With DFT (PBE), we obtain for the neutral carbon vacancy in CNNb2 (R-3m) (28-atom simulation cell, with respect to the elemental phases) (remark: doubtful: it includes the strain energy of another functional's geometry) a formation enthalpy of 0.70 eV.
Calculations on the AlCuNi (010) surface (Cm) (thickness t = 5.5 Å) with AM05 yield a calculated band-gap energy of 0.00 eV.
With r2SCAN meta-GGA, we obtain for the C5NbTa4 (100) surface (C2/m) (thickness t = 18.3 Å) (remark: doubtful: it includes the strain energy of another functional's geometry) a specific surface energy of 3.41 J m⁻².
Calculations on AlAs3GaIn (Imm2) with PBE+D3 (remark: doubtful: the gap is so narrow that the bands may be inverted) yield an average electron effective mass of 0.02 m0.
With PBE+D3(BJ), we obtain for a 2D sheet of GeP2Si (Cm) (2 layers thick) an ionisation energy of 5.05 eV.
Calculations on the (10-10) surface of FeCo2Si6 (P-3m1) (6.5 Å film) with DFT (PBE) (remark: doubtful) yield a DOS near EF (about ±0.2 eV) of 0.533 states/eV per atom.
Calculations on the neutral tungsten vacancy in a sheet of S2W (supercell size: 36 atoms, chemical potential limit: W-rich) with DFT-LDA yield a formation enthalpy of 7.26 eV.
Calculations on the (100) surface of ZrPtSi2 (Pmn21) (8.1 Å film) with DFT-LDA yield a DOS near EF (about ±0.2 eV) of 0.364 states/eV per atom.
Calculations on Cd substituting for In (next to 1 P and 3 Sb) in In2PSb (R3m) (1 in 14) with PET-MAD-S 1.6 (machine-learned potential) yield a ΔE_sub of 0.49 eV.
Calculations on the HfN2Nb (001) surface (Pmmn) (thickness t = 15.8 Å) with DFT (PBEsol) yield a work function of 3.69 eV.
Calculations on the AlIn2Sb3 (11-20) surface (P3m1) (thickness t = 4.5 Å) with DFT (PBE) yield an ionisation energy of 4.72 eV.
Experimentally, In2O3 (Ia-3) has a formation enthalpy of -930.9 kJ/mol (298 K). Calculations on In2O3 (Pbcn) with PBE+D3(BJ) (remark: doubtful: it includes the strain energy of another functional's geometry) yield an E_f of -1.60 eV per atom.
With DFT (PBE), we obtain for F substituting for O (site 2 of 2) in CaCo4O8 (R-3m) (1 in 16) a total magnetization of the cell of 2.994 Bohr magnetons and a largest on-site spin moment of 0.406 Bohr magnetons.
With r2SCAN meta-GGA, we obtain for manganese replacing lithium in HLi (R-3m) (-2.4% biaxial strain in the (111) plane, 1/16 doping) (remark: doubtful: it includes the strain energy of another functional's geometry) a ΔE_sub of 1.87 eV.
Calculations on the GeNNaO (100) surface (Pca2_1) (thickness t = 14.0 Å) with HSE06@PBE yield a calculated min. direct gap of 3.701 eV.
Calculations on a neutral P vacancy in Al2PSb (P-4m2) (32-atom cell) with LAK (remark: doubtful: the moment doesn't fit the electron count, so bands are partly filled on this k-mesh) yield a total magnetization of the cell of 0.660 Bohr magnetons and a largest on-site spin moment of 0.028 Bohr magnetons.